Computed values

| Compound | Space group | System | Theory | Surface energy [J/m2] |
|---|---|---|---|---|
| Zr5NbC6 | C2/m | (010) surface, 9.8 Å film | DFT-r2SCAN | 3.31 |